Crystal & Symmetry & System & Method & Remark & Result \\
\hline
hexagonal CaCu$_{5}$ & P6/mmm & - & DFT-LDA & - & near-Fermi-level density of states (DOS, window half-width ≈ 0.4 eV) 0.404 states/eV per atom \\
cubic ordered Hf$_{0.25}$Zr$_{0.75}$N & Pm$\bar{3}$m & - & r2SCAN meta-GGA & - & near-Fermi-level density of states (DOS, window half-width ≈ 0.4 eV) 0.315 states/eV per atom; mixing energy relative to HfN and ZrN in the Fm$\bar{3}$m structure 1.242 meV/atom \\
orthorhombic Ag$_{3}$Sb & Pmmn & - & DFT (PBE) & - & near-Fermi-level density of states (DOS, window half-width ≈ 0.4 eV) 0.263 states/eV per atom \\
tetragonal TiNiSi$_{2}$ & P4/mmm & substitutional Sc impurity at the Ti site (ScTi), 1 in 8 & DFT (PBE) & - & near-Fermi-level density of states (DOS, window half-width ≈ 0.4 eV) 0.531 states/eV per atom \\
cubic CoCu$_{2}$ & Fm$\bar{3}$m & - & DFT (PBEsol) & - & near-Fermi-level density of states (DOS, window half-width ≈ 0.4 eV) 1.295 states/eV per atom; spin polarization near the Fermi level -70.45 %; maximum spin magnetic moment on a single atom 1.442 Bohr magnetons \\
B2 CoAl & Pm$\bar{3}$m & - & DFT-LDA & doubtful: the average over energy may be far from the value at the Fermi level itself, and can even change the other way & near-Fermi-level density of states (DOS, window half-width ≈ 0.4 eV) 0.411 states/eV per atom \\
cubic TaW$_{3}$C$_{4}$ & Pm$\bar{3}$m & - & r2SCAN meta-GGA & - & near-Fermi-level density of states (DOS, window half-width ≈ 0.4 eV) 0.439 states/eV per atom; arithmetic mean of the Voigt and Reuss shear moduli 173.8 GPa; isotropic Young's modulus in the Voigt–Reuss–Hill (VRH) scheme 451.2 GPa; largest normal-mode wavenumber at the simulation cell's Brillouin-zone center 617.3 1/cm \\
tetragonal Co$_{2}$Pd$_{2}$N & P4/mmm & - & DFT (PBE) & - & near-Fermi-level density of states (DOS, window half-width ≈ 0.4 eV) 1.219 states/eV per atom; spin polarization near the Fermi level -54.12 %; maximum spin magnetic moment on a single atom 1.612 Bohr magnetons \\
HfZrSe2Te2 & P3m1 & As substituting for Se (next to 3 Hf), 1 in 8 & DFT (PBE) & - & near-Fermi-level density of states (DOS, window half-width ≈ 0.4 eV) 0.231 states/eV per atom \\
orthorhombic HfZr$_{3}$CN$_{3}$ & Pmmm & neutral N antisite on the C site (NC), 32-atom cell & DFT (PBE) & - & near-Fermi-level density of states (DOS, window half-width ≈ 0.4 eV) 0.306 states/eV per atom \\
Au2Ag & P-3m1 & neutral Au vacancy, 27-atom cell & DFT (PBEsol) & doubtful & near-Fermi-level density of states (DOS, window half-width ≈ 0.4 eV) 0.334 states/eV per atom \\
tetragonal Ca$_{2}$Au$_{2}$Pb & P4/mbm & substitutional In impurity at the Pb site (InPb), 1 in 6 & DFT-LDA & - & near-Fermi-level density of states (DOS, window half-width ≈ 0.4 eV) 0.445 states/eV per atom \\
monoclinic TaZrTe$_{4}$ & P2/m & - & DFT (PBEsol) & - & near-Fermi-level density of states (DOS, window half-width ≈ 0.4 eV) 0.501 states/eV per atom \\
tetragonal SrSnP & P4/nmm & neutral Sr vacancy (VSr), 24-atom cell & DFT (PBEsol) & doubtful: the average over energy may be far from the value at the Fermi level itself, and can even change the other way & near-Fermi-level density of states (DOS, window half-width ≈ 0.4 eV) 0.323 states/eV per atom \\
trigonal ordered Sn$_{0.25}$Si$_{0.25}$Ge$_{0.5}$ & P3m1 & under +2% of biaxial strain in the (0001) plane & DFT-LDA & - & near-Fermi-level density of states (DOS, window half-width ≈ 0.4 eV) 0.123 states/eV per atom \\
cubic BaReO$_{3}$ & Pm$\bar{3}$m & - & DFT (PBE) & - & near-Fermi-level density of states (DOS, window half-width ≈ 0.4 eV) 0.577 states/eV per atom \\
ZrTiN2 & R-3m & Mo substituting for Ti, 1 in 7 & r2SCAN meta-GGA & - & near-Fermi-level density of states (DOS, window half-width ≈ 0.4 eV) 0.401 states/eV per atom \\
Hf4Al3 & Cmmm & Zn substituting for Al, 1 in 12 & DFT (PBE) & - & near-Fermi-level density of states (DOS, window half-width ≈ 0.4 eV) 0.488 states/eV per atom \\
hexagonal MoVS$_{4}$ & P$\bar{6}$m2 & substitutional Sb impurity at the S site (Sb$_{S}$) (next to 3 Mo), 1 in 16 & PBE+D3(BJ) & - & near-Fermi-level density of states (DOS, window half-width ≈ 0.4 eV) 0.483 states/eV per atom; spin polarization near the Fermi level -13.75 %; net spin magnetisation per cell 2.109 Bohr magnetons; maximum spin magnetic moment on a single atom 0.573 Bohr magnetons \\
trigonal MgLaGa & P31m & neutral La vacancy (VLa), 27-atom cell & DFT (PBEsol) & - & near-Fermi-level density of states (DOS, window half-width ≈ 0.4 eV) 0.575 states/eV per atom \\
monoclinic Sn$_{2}$Si$_{5}$C$_{5}$ & Cm & - & DFT-LDA & - & near-Fermi-level density of states (DOS, window half-width ≈ 0.4 eV) 0.192 states/eV per atom \\
HfTaCr4N6 & P3m1 & neutral Hf-on-Ta antisite, 48-atom cell & DFT (PBE) & not the ground state & near-Fermi-level density of states (DOS, window half-width ≈ 0.4 eV) 0.530 states/eV per atom; spin polarization near the Fermi level 30.10 %; net spin magnetisation per cell 31.33 Bohr magnetons; maximum spin magnetic moment on a single atom 1.712 Bohr magnetons \\
orthorhombic SnPbGe$_{2}$ & Pmm2 & - & DFT (PBEsol) & - & near-Fermi-level density of states (DOS, window half-width ≈ 0.4 eV) 0.217 states/eV per atom \\
hR3-CaSi$_{2}$ & - & under -1.2% of biaxial strain in the (0001) plane & DFT (PBEsol) & - & near-Fermi-level density of states (DOS, window half-width ≈ 0.4 eV) 0.226 states/eV per atom \\
C49 HfSi$_{2}$ & Cmcm & - & DFT (PBEsol) & - & near-Fermi-level density of states (DOS, window half-width ≈ 0.4 eV) 0.260 states/eV per atom \\
tetragonal Fe$_{3}$Ni$_{2}$ & P4/mmm & substitutional Co impurity at the Ni site (CoNi) (site 2 of 2), 25% Co & optB88-vdW & - & near-Fermi-level density of states (DOS, window half-width ≈ 0.4 eV) 0.941 states/eV per atom; spin polarization near the Fermi level -38.18 %; net spin magnetisation per cell 18.83 Bohr magnetons; maximum spin magnetic moment on a single atom 2.664 Bohr magnetons \\
tetragonal TaCo$_{2}$Al & P4/mmm & substitutional Cu impurity at the Co site (CuCo), 25% Cu & LAK & - & near-Fermi-level density of states (DOS, window half-width ≈ 0.4 eV) 0.528 states/eV per atom; spin polarization near the Fermi level 12.56 %; net spin magnetisation per cell 3.552 Bohr magnetons; maximum spin magnetic moment on a single atom 1.487 Bohr magnetons \\
rhombohedral CSi$_{7}$ & R3 & substitutional P impurity at the Si site (PSi) (site 3 of 3), 1 in 28 & GFN1-xTB (tight binding) & - & near-Fermi-level density of states (DOS, window half-width ≈ 0.4 eV) 0.251 states/eV per atom \\
monoclinic TaSn$_{3}$Se$_{8}$ & P2/m & neutral Sn self-interstitial (Sn$_{i}$), 24-atom cell & LAK & - & near-Fermi-level density of states (DOS, window half-width ≈ 0.4 eV) 0.266 states/eV per atom \\
trigonal Zr$_{2}$Pt$_{3}$S$_{3}$Se$_{7}$ & P3m1 & - & DFT-LDA & - & near-Fermi-level density of states (DOS, window half-width ≈ 0.4 eV) 0.166 states/eV per atom \\
rhombohedral Hf$_{3}$MoC$_{4}$ & R$\bar{3}$m & neutral Mo antisite on the Hf site (MoHf) (site 1 of 2), 32-atom cell & DFT (PBE) & - & near-Fermi-level density of states (DOS, window half-width ≈ 0.4 eV) 0.272 states/eV per atom \\
hexagonal SrCuP & P6$_{3}$/mmc & neutral P vacancy (VP), 24-atom cell & DFT (PBE) & - & near-Fermi-level density of states (DOS, window half-width ≈ 0.4 eV) 0.253 states/eV per atom \\